First-principles data

Crystal	Space group	Functional	Calculated minimum direct band gap with spin-orbit coupling [eV]
PtLi₄SiO₆	C2	r2SCAN	3.08